First-principles data

At the RPBE on r2SCAN geometries level, vacancy-assisted molybdenum migration in cubic IrAl in Pm-3m (occupying the Al lattice site, associated with a missing Al atom) (remark: the same calculation in r2SCAN missed its lab check) shows a diffusion activation energy at constant vacancy concentration of 3.05 eV.
At the PBEsol on r2SCAN geometries level, vacancy-assisted platinum migration in cubic rhodium aluminide (RhAl) in Pm-3m (occupying the Rh lattice site, associated with a missing Rh atom) (remark: the same calculation in r2SCAN missed its lab check; an upper bound) shows a diffusion activation energy at constant vacancy concentration of 3.36 eV.
According to PBEsol on r2SCAN geometries, vacancy-assisted iridium migration in orthorhombic titanium disilicide (TiSi2) in Fddd (replacing titanium, with a titanium-site vacancy as its partner, axes labelled in order of increasing length a, b, c) (remark: the same calculation in r2SCAN missed its lab check; an upper bound) has a diffusion activation energy at constant vacancy concentration of 3.80 eV.
At the RPBE on r2SCAN geometries level, Y migration by the vacancy mechanism in Ni2Al3 in P-3m1 (on Al's site, paired with a vacancy of Al) (remark: the same calculation in r2SCAN missed its lab check) shows a diffusion activation energy at constant vacancy concentration of 0.44 eV.
According to RPBE on r2SCAN geometries, vacancy-assisted iron migration in hexagonal titanium diboride (TiB2) in P6/mmm (occupying the Ti lattice site, associated with a missing Ti atom) (remark: the same calculation in r2SCAN missed its lab check; may not be converged with the cell's size) has a diffusion activation energy at constant vacancy concentration of 4.89 eV.
At the PBEsol on r2SCAN geometries level, Fe migration by the vacancy mechanism in MoC in P-6m2 (on C's site, paired with a vacancy of C) (remark: the same calculation in r2SCAN missed its lab check; a lower path may be missing) shows a diffusion activation energy at constant vacancy concentration of 2.30 eV.
At the r2SCAN level, Cr migration by the vacancy mechanism in Mo2C in Pbcn (on Mo's site, paired with a vacancy of Mo, axes a < c < b) (remark: this method missed its lab check) shows a diffusion activation energy at constant vacancy concentration of 2.46 eV.
At the RPBE on r2SCAN geometries level, vacancy-assisted zirconium migration in cubic Mo3Al in Pm-3n (occupying the Mo lattice site, associated with a missing Mo atom) (remark: the same calculation in r2SCAN missed its lab check; an upper bound) shows a diffusion activation energy at constant vacancy concentration of 3.08 eV.
At the optB86b-vdW on r2SCAN geometries level, vacancy-assisted scandium migration in cubic OsAl in Pm-3m (occupying the Al lattice site, associated with a missing Al atom) (remark: the same calculation in r2SCAN missed its lab check; an upper bound) shows a diffusion activation energy at constant vacancy concentration of 3.56 eV.
At the RPBE on r2SCAN geometries level, vacancy-assisted antimony migration in tetragonal titanium trialuminide (TiAl3) in I4/mmm (occupying the Al lattice site, associated with a missing Al atom) (remark: the same calculation in r2SCAN missed its lab check; an upper bound) shows a diffusion activation energy at constant vacancy concentration of 0.55 eV.
According to optB86b-vdW on r2SCAN geometries, vacancy-assisted hafnium migration in hexagonal tantalum nitride (TaN) in P-62m (occupying the Ta lattice site, associated with a missing Ta atom) (remark: the same calculation in r2SCAN missed its lab check; may not be converged with the cell's size) has a diffusion activation energy at constant vacancy concentration of 3.75 eV.
At the r2SCAN level, vacancy-assisted magnesium migration in hexagonal Ta2AlC in P63/mmc (occupying the Al lattice site, associated with a missing Al atom) (remark: this method missed its lab check) shows a diffusion activation energy at constant vacancy concentration of 0.94 eV.
According to RPBE on r2SCAN geometries, vacancy-assisted antimony migration in hexagonal titanium silicon carbide (Ti3SiC2) in P63/mmc (occupying the Si lattice site, associated with a missing Si atom) (remark: the same calculation in r2SCAN missed its lab check) has a diffusion activation energy at constant vacancy concentration of 0.62 eV.
According to PBEsol on r2SCAN geometries, Cd migration by the vacancy mechanism in CuAl2 in I4/mcm (on Al's site, paired with a vacancy of Al) (remark: the same calculation in r2SCAN missed its lab check; an upper bound) has a diffusion activation energy at constant vacancy concentration of 0.50 eV.
According to optB86b-vdW on r2SCAN geometries, vacancy-assisted zinc migration in hexagonal Ti2AlN in P63/mmc (occupying the Al lattice site, associated with a missing Al atom) (remark: the same calculation in r2SCAN missed its lab check) has a diffusion activation energy at constant vacancy concentration of 0.74 eV.
According to optB86b-vdW on r2SCAN geometries, Pt migration by the vacancy mechanism in HfB2 in P6/mmm (on Hf's site, paired with a vacancy of Hf) (remark: the same calculation in r2SCAN missed its lab check; may not be converged with the cell's size; an upper bound) has a diffusion activation energy at constant vacancy concentration of 4.31 eV.